Computed values

ZrCu4Al8 (I4/mmm, no. 139) was studied in HSE06, where its calculated energy band gap equals 0.0 eV.

Within HSE06, plutonium diselenide (P4/nmm, no. 129) (ε_biax = +1.5% in the (001) plane) is found to have a calculated energy band gap of 0.0 eV.

Within PBEsol+DMFT, Fe3As2O8 (P-1, no. 2) (ε_biax = -1% in the (001) plane) is found to have a calculated energy band gap of 2.4 eV.

WTaTe4 (Cmm2, no. 35) (lattice parameters set to WTiTe4 values) was studied in HSE06, where its calculated energy band gap equals 0.0 eV.

In the lab, Y5Ge3 (P63/mcm) shows a band gap of 0 eV (metallic, no gap). Y5Ge3 (P6_3/mcm, no. 193) was studied in PBEsol, where its calculated energy band gap equals 0.0 eV.

Ti2WMn3 (P4/mmm, no. 123) was studied in LDA, where its calculated energy band gap equals 0.0 eV.

K2TeCl4I2 (I4/mmm) was studied in vdW-DF3-opt2, where its calculated energy band gap equals 1.5 eV.

Within HSE12s, Rb2LaReN4 (I-4, no. 82) (at 1 GPa) is found to have a calculated energy band gap of 2.9 eV.

Within DD-PBE0+SOC, C16H11BrO (P21/c) (at 0.5 GPa) is found to have a calculated energy band gap of 3.6 eV.

Within revTPSS, NbGe7C8 (P3m1, no. 156) is found to have a calculated energy band gap of 0.0 eV.

Within PBEsol, KSeO4 (P-1, no. 2) is found to have a calculated energy band gap of 3.1 eV.

Within rVV10, C6H8N3O5Re (P-1) (at 4 GPa) is found to have a calculated energy band gap of 3.0 eV.

Experiment gives TiAl3 (phase not stated) a band gap of 0 eV (metallic, no gap). Within HSE06, L12 titanium trialuminide is found to have a calculated energy band gap of 0.0 eV.

Within evGW@r2SCAN, Ag2HgSnSTe3 (Cm, no. 8) (ε_biax = -0.8% in the (010) plane) (remark: doubtful) is found to have a calculated energy band gap of 0.2 eV.

Within LDA, TaPt2Se3Te3 (Cm, no. 8) (at 4 GPa) is found to have a calculated energy band gap of 0.0 eV.

Within r2SCAN, RhPdIn2 (P4/mmm) (started as P4/mmm (form 2)) is found to have a calculated energy band gap of 0.0 eV.